First-principles data

| crystal | symmetry | functional | result |
|---|---|---|---|
| Bi2 O1 Y2 | C2/m, #12 | r2SCAN+rVV10 | electrons per atom (filled shells, O 2p) 4.9; band centre from the Fermi level (filled shells, O 2p) -5.47 eV |
| Ir8 Mn1 Rh2 | C2/m, #12 | r²SCAN | electrons per atom (filled shells, Mn 3d) 5.6; band centre from the Fermi level (filled shells, Mn 3d) -2.98 eV; electrons per atom (filled shells, Rh 4d) 8.2; band centre from the Fermi level (filled shells, Rh 4d) -3.35 eV; electrons per atom (filled shells, Ir 5d) 7.8; band centre from the Fermi level (filled shells, Ir 5d) -3.80 eV |
| Ba1 O16 Ti8 | I-4, #82 | r2SCAN+U | electrons per atom (filled shells, Ba 5p) 5.9; band centre from the valence band top (filled shells, Ba 5p) -13.53 eV; electrons per atom (filled shells, Ti 3d) 1.9; band centre from the valence band top (filled shells, Ti 3d) -5.54 eV; electrons per atom (filled shells, O 2p) 4.9; band centre from the valence band top (filled shells, O 2p) -5.05 eV |
| Mg1 O6 Os1 Sr2 | I4/m, #87 | r²SCAN | electrons per atom (filled shells, Os 5d) 5.0; band centre from the Fermi level (filled shells, Os 5d) -5.59 eV; electrons per atom (filled shells, O 2p) 5.1; band centre from the Fermi level (filled shells, O 2p) -3.70 eV |
| Ag1 In1 Zr2 | I4/mmm, #139 | r²SCAN | electrons per atom (filled shells, In 5p) 2.6; band centre from the Fermi level (filled shells, In 5p) -2.39 eV |
| Ac2 Li1 O6 Sb1 | C2/m, #12 | r²SCAN | electrons per atom (filled shells, Sb 5p) 1.0; band centre from the valence band top (filled shells, Sb 5p) -4.04 eV; electrons per atom (filled shells, O 2p) 4.9; band centre from the valence band top (filled shells, O 2p) -1.72 eV |
| Fe4 Mn5 O12 | P-1, #2 | r2SCAN+U | electrons per atom (filled shells, Mn 3d) 5.1; band centre from the valence band top (filled shells, Mn 3d) -3.36 eV; electrons per atom (filled shells, Fe 3d) 5.7; band centre from the valence band top (filled shells, Fe 3d) -6.57 eV; electrons per atom (filled shells, O 2p) 5.2; band centre from the valence band top (filled shells, O 2p) -4.12 eV |
| Al1 Fe2 In1 Rh4 | P4/mmm, #123 | r²SCAN | electrons per atom (filled shells, Fe 3d) 6.4; band centre from the Fermi level (filled shells, Fe 3d) -4.08 eV; electrons per atom (filled shells, Rh 4d) 8.4; band centre from the Fermi level (filled shells, Rh 4d) -3.05 eV; electrons per atom (filled shells, In 5s) 1.2; band centre from the Fermi level (filled shells, In 5s) -6.97 eV |
| Ba3 Ca1 O9 Ti1 W1 | P63mc, #186 | r²SCAN | electrons per atom (filled shells, Ba 5p) 5.9; band centre from the valence band top (filled shells, Ba 5p) -10.91 eV; electrons per atom (filled shells, Ti 3d) 2.1; band centre from the valence band top (filled shells, Ti 3d) -2.41 eV; electrons per atom (filled shells, W 5d) 3.1; band centre from the valence band top (filled shells, W 5d) -4.26 eV |
| Bi1 F8 Hg2 K1 | Pmmm, #47 | r²SCAN | electrons per atom (filled shells, K 3p) 6.0; band centre from the valence band top (filled shells, K 3p) -9.36 eV; electrons per atom (filled shells, Bi 6s) 1.9; band centre from the valence band top (filled shells, Bi 6s) -7.15 eV; electrons per atom (filled shells, Bi 6p) 0.9; band centre from the valence band top (filled shells, Bi 6p) -3.84 eV |
| TiTaTe4 | P2/m | r2SCAN+rVV10 | electrons per atom (filled shells, Te 5p) 4.3; band centre from the Fermi level (filled shells, Te 5p) -3.12 eV |
| Ir3 Mn1 Si4 Zr2 | P-4m2, #115 | r²SCAN | electrons per atom (filled shells, Si 3p) 2.9; band centre from the Fermi level (filled shells, Si 3p) -4.29 eV |
| CmNbO4 | P2/c | r²SCAN | electrons per atom (filled shells, O 2p) 4.8; band centre from the valence band top (filled shells, O 2p) -2.94 eV |
| SrNb6Sn6 | P6/mmm | r²SCAN | electrons per atom (filled shells, Nb 4d) 4.3; band centre from the Fermi level (filled shells, Nb 4d) -1.81 eV; electrons per atom (filled shells, Sn 5s) 1.4; band centre from the Fermi level (filled shells, Sn 5s) -7.48 eV; electrons per atom (filled shells, Sn 5p) 2.8; band centre from the Fermi level (filled shells, Sn 5p) -2.46 eV |
| Br2 Cl4 Rb2 U1 | C2/m, #12 | r2SCAN+U | electrons per atom (filled shells, Rb 4p) 6.0; band centre from the valence band top (filled shells, Rb 4p) -10.04 eV; electrons per atom (filled shells, U 6d) 2.2; electrons per atom (filled shells, U 5f) 2.8; band centre from the valence band top (filled shells, U 5f) -0.78 eV; electrons per atom (filled shells, Br 4p) 5.4 |
| LaRhBi2 | C2/c | r2SCAN+rVV10 | electrons per atom (filled shells, Bi 6s) 1.7; band centre from the Fermi level (filled shells, Bi 6s) -11.15 eV; electrons per atom (filled shells, Bi 6p) 3.2; band centre from the Fermi level (filled shells, Bi 6p) -2.98 eV |
| Co2Fe3W(PO4)6 | R3 | r2SCAN+U | electrons per atom (filled shells, Co 3d) 7.1; band centre from the valence band top (filled shells, Co 3d) -3.40 eV; electrons per atom (filled shells, Fe 3d) 5.6; band centre from the valence band top (filled shells, Fe 3d) -6.50 eV; electrons per atom (filled shells, W 5d) 3.3; band centre from the valence band top (filled shells, W 5d) -5.21 eV |
| Ba1 O8 V2 Zr1 | P-3m1, #164 | r²SCAN | electrons per atom (filled shells, O 2p) 4.9; band centre from the valence band top (filled shells, O 2p) -1.92 eV |
| Bi2 Cd1 O6 | P321, #150 | r²SCAN | electrons per atom (filled shells, Bi 6s) 1.0; band centre from the valence band top (filled shells, Bi 6s) -8.63 eV; electrons per atom (filled shells, Bi 6p) 1.1; band centre from the valence band top (filled shells, Bi 6p) -3.59 eV; electrons per atom (filled shells, Cd 4d) 9.9; band centre from the valence band top (filled shells, Cd 4d) -5.68 eV |
| As1 Br1 C1 F6 N1 S3 | P-1, #2 | r2SCAN+rVV10 | electrons per atom (filled shells, F 2p) 5.6; band centre from the valence band top (filled shells, F 2p) -4.74 eV |
| Ag4 Au5 Sn1 | P4/mmm, #123 | r²SCAN | electrons per atom (filled shells, Ag 4d) 9.9; band centre from the Fermi level (filled shells, Ag 4d) -4.64 eV; electrons per atom (filled shells, Au 5d) 9.8; band centre from the Fermi level (filled shells, Au 5d) -4.39 eV; electrons per atom (filled shells, Sn 5s) 1.7; band centre from the Fermi level (filled shells, Sn 5s) -6.87 eV |
| C12H18N4O6 | P21/c, #14 | r2SCAN+rVV10 | electrons per atom (filled shells, N 2p) 3.2; band centre from the valence band top (filled shells, N 2p) -3.87 eV |
| CaIn2 | P63/mmc | r²SCAN | electrons per atom (filled shells, In 5s) 1.2; band centre from the Fermi level (filled shells, In 5s) -6.29 eV; electrons per atom (filled shells, In 5p) 2.5; band centre from the Fermi level (filled shells, In 5p) -2.76 eV |
| In5 Sb1 | Amm2, #38 | r²SCAN | electrons per atom (filled shells, Sb 5p) 3.3; band centre from the Fermi level (filled shells, Sb 5p) -2.82 eV |